Compound; Space group; Case; Method; Remark; Result; experiment
copper; Fm3̄m, cubic; interstitial-interstitial H–N complex, pair at 4.38 Å in a cell of 108 lattice sites, no bridging host atoms, 6 Cu in the first shell of H, 6 in that of N; r2SCAN meta-GGA; -; "V_rel(pair) − ΣV_rel(isolated defects) -0.2 Å³; maximum displacement d_max of the host atoms 0.13 Å; partial charge on hydrogen from Bader analysis -0.28 e; minimum H-Cu distance 1.82 Å; partial charge on nitrogen from Bader analysis -1.20 e; minimum N-Cu distance 1.91 Å"; -
electron-induced fragmentation of gas-phase AgCl into Cl⁺, a neutral silver atom and 2 outgoing electrons; -; -; CCSD(T)//ωB97X-D3(BJ); not checked against measurements; thermochemical threshold at 0 K 16.03 eV; -
Si(100)-2×1 saturated with one OH and one H per dimer (OH groups aligned on one side of the row); -; "band of the antisymmetric C-H stretch of CH2 bonded to C and N (the lower in wavenumber of 2 such; one mode per cell) at the reacting site after the step O-H* + Hf(NEtMe)4 → O-Hf(NEtMe)3* + HNEtMe, 1.2 nm² per periodic cell"; DFT (PBEsol); the product may have lower forms; average length of the stretching bonds 1.115 Å; -
Pd2Si; P-62m; free-standing 0.45 nm diameter [0001] nanowire, 4 atoms per repeat, as Pd2Si2; PBEsol on rescaled r²SCAN geometries; "this method missed its lab check on elements' work functions; partly reconstructed from the ideal cut; counted from a Fermi level inside its gap"; WF 4.09 eV; -
gas-phase dissociative electron attachment e⁻ + SiCl2(NEt2) → SiCl2⁻ + NEt2; -; -; ωB97M-V//ωB97X-D3(BJ); not checked against measurements; thermochemical threshold at 0 K 1.02 eV; -
the gas-phase dissociative electron attachment e⁻ + isoprene → CH2CHCCH2 + CH3⁻; -; parent molecule: 2-methyl-1,3-butadiene; ωB97M-V//ωB97X-D3(BJ); not checked against measurements; thermochemical threshold at 0 K 3.77 eV; -
beta-Ga2O3; C2/m; Te on O's site, on the O site with 3 Ga neighbours at a mean 1.91 Å, net spin 0 μB at charge +2 and 1 μB at charge +1; HISS; "a lower electronic state was found; one charge is never the lowest (negative U); such values missed their lab check"; "E_em for electron capture at q = +2 (vertical, if radiative) 0.40 eV; Franck-Condon photoionization energy for electron release from charge +1 4.54 eV"; -
non-crystalline Ga-Zn oxide of metal composition Ga:Zn = 1:2; -; "O atom (neighbours Ga at 1.81 Å (which has 3 O), Zn at 1.99 Å (5 O), Zn at 2.03 Å (3 O), Zn at 2.11 Å (4 O); 2.68 Å from the defect) at an O vacancy holding one H (charge 0; as H on metal; the missing O was bonded to 2 Ga and 1 Zn; nearest metals Zn at 1.6 Å, Ga at 1.8 Å, Zn at 3.0 Å, Ga at 3.0 Å and Zn at 3.4 Å)"; HSE06 on r²SCAN geometries; "not checked against measurements; a learned potential made the glass; this form is never the stable one in HSE06"; "isotropic component of the ¹⁷O hyperfine tensor -33.8 MHz; smallest-magnitude principal value of the ¹⁷O hyperfine tensor -19.3 MHz; ¹⁷O HFC tensor principal value of intermediate magnitude -19.4 MHz; ¹⁷O hyperfine principal value (largest in magnitude) -62.8 MHz"; -
gas-phase dissociative electron attachment e⁻ + Hf(NMe2)2(OH) → Hf(NMe2)(OH) + NMe2⁻; -; -; r²SCAN-D4//ωB97X-D3(BJ); not checked against measurements; thermochemical threshold at 0 K 3.60 eV; -
the reaction AlH(CH3)Cl* → AlHCl* + CH3* on Al-terminated RuAl(100); -; -; harmonic transition-state theory on rev-vdW-DF2; this method missed its lab check on barriers; "200 °C forward rate constant, log10(k/s⁻¹) -0.4; 300 °C forward rate constant, log10(k/s⁻¹) 1.9; 400 °C forward rate constant, log10(k/s⁻¹) 3.6; log10 of the site-normalized backward rate constant in s⁻¹ at unit coverages, 300 °C 5.8; log10 of the reaction probability per incident gas molecule at 300 °C 0.0"; -
bare Rh(111); -; ordered monolayer of the phosphonic acid C12H27O3P (R-PO(OH)2 → RPO3H* + ½ H2, R = dodecyl); BEEF-vdW on rev-vdW-DF2 geometries; this kind of calculation missed its lab check; packing density with the lowest energy per molecule among 3.22, 4.02 and 4.6 3.22 molecules/nm²; -
dried a-SiO₂ slab with a free OH coverage of 1.4 nm⁻² and strained Si exposed at the surface; -; C atom (bonded to 3 H and S) of intact adsorbed MeSO3H, coverage 0.69 × 10¹⁴ cm⁻²; r²SCAN+rVV10; "one small patch, and a learned potential made the glass; the surface is metastable, as it has a lower form; at best metastable, as a reacted form is lower"; "interatomic distance between bonded C and H atoms 1.09 Å; interatomic distance between bonded C and S atoms 1.76 Å; height relative to the topmost heavy atom of the surface before adsorption 0.4 Å"; -
silicon dangling bond back-bonded to three oxygen atoms near the interface of SiO₂ with Si₀.₇₅Ge₀.₂₅(001) coherently strained to Si; -; 3.6 Å into the amorphous SiO2 from interface 2, total charge 0, reaction: Si• + HF → Si-F + H; r²SCAN + harmonic transition-state theory; "one path at one site in one model; the released atom ends up bonded, not free; only H's modes are counted; no tunnelling; not checked against measurements"; "KIE (k_H/k_D) of the forward reaction at 125 °C 4.7; KIE (k_H/k_D) of the forward reaction at 400 °C 2.6"; -
zirconium trialuminide; I4/mmm, tetragonal; (101)-oriented surface, outer planes as cut: Al/Zr/Al/Zr at depths of 0.0/0.5/1.0/1.4 Å, axes: 4.0 × 4.0 × 17.3 Å; optB88-vdW//rev-vdW-DF2; not checked against measurements; work function φ 4.31 eV; ZrAl3 (phase not stated): work function = 3.31 eV (1400 K, approximate)
a-Si₂N₂O with NH₂, OH and NH surface densities of 1.7, 3.4 and 3.4 nm⁻²; -; reaction OH* + BuSH → SBu* + H2O (BuSH = butanethiol), in-plane cell area 1.18 nm²; HSE06-D3(BJ)//r²SCAN+rVV10; "r2SCAN+rVV10 missed its lab check on barriers; its edge-sharing tetrahedra may be unusually reactive; one patch of a glass that a learned potential made; the slab has a lower form"; "activation barrier from the adsorbed state 1.52 eV; transition-state energy referenced to the reactants at infinite separation 0.71 eV"; -
gaseous VCl2; -; -; PBE0-D3(BJ); -; "d(V-Cl), centre to ligand 2.190 Å; q_IAO of the central V 1.02 e; Bader charge of the central V atom 1.33 e"; -
B substituting for Si at the metastable form of the coincidence interface of C54 TiSi2(001) with N-terminated wurtzite AlN(000-1); -; one solute atom per 0.79 nm², matched at 4:9 surface cells, rotated by 0.1°, AlN strained by 2.5% and 1.9%, with a the shortest axis and c the longest; DFT (PBEsol); "the same calculation in r2SCAN missed its lab check; an idealized interface, with no sites tried inside the AlN; the clean interface may be only metastable; the conductor would break within itself first"; Δ(2γ_int) per solute atom in the Rice-Wang model, solute on the TiSi₂ fracture surface (negative = embrittling) -0.27 eV; -
amorphous TiO2; -; one H2O molecule; r²SCAN+rVV10; "not checked against measurements; a learned potential made the glass; for the intact gas, which may also react with the glass; in some cells the gas reacts beyond the saddle, or a lower path may be missing, or the gas only turns or shifts at the saddle"; "median of E_TS − E_gas for permeation over 5 cells (TS: highest point of the easiest path through the glass, gas: free-gas reference state) 1.40 eV; median ZPE-corrected permeation barrier over 5 cells, from the free gas to the highest point of the easiest path through the amorphous network 1.53 eV; diffusion energy barrier ΔE_diff (top of the easiest pathway through the glass, with the lowest-energy site as zero), median value for 5 cells 2.13 eV; E_top − E_site for diffusion, ZPE included (highest point of the easiest path through the glass above the lowest-energy site, 5-cell median) 2.09 eV"; -
the reaction AlH3(N(CH3)3)* → AlH2(N(CH3)3)* + H* on Al-terminated θ-CuAl2(001) precovered with 1.1 acac per nm²; -; 1.83 nm² cell, acac: acetylacetonate; r²SCAN+rVV10//rev-vdW-DF2; "the same calculation in rev-vdW-DF2 missed its lab check on clean surfaces' barriers; the clean surface's cell may differ in width"; change in transition-state energy from the clean surface, with both energies relative to the gas 0.02 eV; -
amorphous HfO2 with 6.7 OH per nm²; -; "reaction C3H9OSi* + H* → C3H10OSi at a full inhibitor layer of hexamethyldisilazane (bound by SiMe3(NHSiMe3) + H* → SiC3H9* + SiC3H11N; 2.5 per nm²), 1.19 nm² cell"; r²SCAN+rVV10; "this method missed its lab check on layers' densities and losses; one patch of a glass that a learned potential made"; "kinetic barrier 0.80 eV; reaction energy to the adsorbed products 0.79 eV; reaction energy with products at infinite separation 2.28 eV; by-product desorption energy 1.49 eV"; -
second intermediate in the aqueous cleavage of the Si-O bond of Si(OH)2-O in the ring Si(OH)2O(SiH2O)2 (a cluster model of strained SiO2) by water (helped by H3PO4); -; "3 further explicit waters, etchant at 1 mol/L, associative path; at this point: adduct"; ωB97M-V/SMD//B3LYP-D4; -; "Wiberg bond index of the Si–O bond to the leaving group 0.68; intrinsic atomic orbital partial charge on the central silicon atom 1.86 e; leaving-oxygen IAO charge -1.01 e"; -
NO on the bare titanium (0001) surface; -; coverage 0.84 per nm², reacted: split into N (on Ti) and O (on Ti), 1 N-O bond opened; vdW-DF2; "the same calculation in r2SCAN+rVV10 missed its lab check; other products may be lower"; adsorption energy with surface reaction, referenced to the gas-phase molecule (exothermic negative) -9.80 eV; -
amorphous In-Ga-Zn-O (In:Ga:Zn = 3:1:1); -; "In atom (bonded to 6 O; 3.67 Å from the defect) at interstitial H (charge -1; as H on metal; nearest metals In at 1.8 Å, Ga at 1.8 Å, In at 3.1 Å, Ga at 3.1 Å and In at 3.4 Å)"; HSE06 on r²SCAN geometries; "such values missed their lab check, which had only other elements; a learned potential made the glass; usually not the lowest form at this charge; the sign means little, as η is near 1"; nuclear quadrupole interaction constant C_Q(¹¹⁵In) 180 MHz; -
Na₂PdH₂; I4/mmm, tetragonal; relaxed using the r2SCAN functional; DFT (PBEsol); -; "product of bulk resistivity and electron mean free path for current along a, with constant mean free path 36.8 ×10⁻¹⁶ Ω m²; ρλ along the c axis at constant λ 535 ×10⁻¹⁶ Ω m²; constant-mean-free-path ρλ (harmonic mean over the three principal axes) 53.3 ×10⁻¹⁶ Ω m²"; -
wurtzite Al₀.₆₇Sc₀.₃₃N(0001) thin-film capacitor with its top and bottom Pt(111) electrodes shorted together; -; 8 cation planes thick, ordered alloy with zigzag chains of the rarer cation, fcc Pt strained to fit the film, abrupt single-domain model, with 1/3 H added for each outermost cation at its top interface, at the top electrode; PBEsol with a finer k-mesh on r²SCAN+rVV10 geometries; "the same calculation in r2SCAN+rVV10 missed its lab check; includes any change in the interface's bonding"; electron barrier change ΔΦ_n upon polarization switching (away from the electrode minus toward it) -0.11 eV; -
an antiparallel bilayer of PtS2 in AbC CbA stacking; -; sites lettered from the bottom, anions in capitals; DFT-LDA; not checked against measurements; "energy referenced to the AbC AcB stacking order 112.66 meV per unit cell; perpendicular distance between facing atomic planes of neighbouring layers 3.643 Å"; -
Ni2Al3; P-3m1; (10-11) surface, outer planes as cut: Ni/Ni/Al/Al2 at depths of 0.0/0.1/1.4/1.5 Å, axes: 4.0 × 4.0 × 4.9 Å; r²SCAN+rVV10//rev-vdW-DF2; not checked against measurements; E_surf (at mid-range chemical potentials) 3.42 J/m^2; -
zinc-blende GaAs; F-43m; interstitial Cu, in its lowest form at each charge; HSE06 hybrid DFT; -; "change in charged-state formation energy at E_F = VBM, q = +1, hydrostatic ΔV/V = -1.5% 68 meV; change in charged-state formation energy at E_F = VBM, q = +1, hydrostatic ΔV/V = +1.5% -64 meV; strain-induced shift in formation energy under -2% in-plane biaxial strain on (001), q = +1, E_F = E_VBM 185 meV; strain-induced shift in formation energy under +2% in-plane biaxial strain on (001), q = +1, E_F = E_VBM 38 meV; ΔE^f (q = +1, E_F = E_v, σ ∥ [110], ε = -1%) 84 meV; ΔE^f (q = +1, E_F = E_v, σ ∥ [110], ε = +1%) 9 meV"; -
the reaction CCN* → C2* + N* on Al-terminated Al3Ti(110); -; -; optB88-vdW//rev-vdW-DF2; the same calculation in rev-vdW-DF2 missed its lab check; activation energy (E_a) relative to the adsorbed reactant state 1.42 eV; -
gaseous La(iPr-fmd)2; -; name: bis(N,N'-diisopropylformamidinato)lanthanum; ωB97M-V without VV10//ωB97X-D3(BJ); not checked against measurements; isotropic static electronic polarizability 48.9 Å³; -
amorphous InGaZnO4 of low density (4.75 g/cm³); -; "O atom (bonded to 1 In, 1 Ga and 1 Zn; 3.37 Å from the defect) at an O vacancy holding one H (charge +1; as H on metal; the missing O was bonded to 3 In; nearest metals In at 2.2 Å, In at 2.2 Å, In at 3.0 Å, Zn at 3.2 Å and In at 3.7 Å)"; LAK on r²SCAN geometries; "such values missed their lab check; a learned potential made the glass"; electric quadrupole coupling constant C_Q of the O-17 nucleus 5.46 MHz; -
bixbyite In2O3; Ia-3; interstitial F next to interstitial F, charge -1, spin 1/2, about C1 symmetry, nucleus: F with 3 In at 2.19 to 2.26 Å and 3 O at 2.45 to 2.48 Å, part of the defect, 5.3 Å from the atom with the most spin; r²SCAN on HSE06 geometries; -; Voronoi spin population of the atom 0.001 electrons; -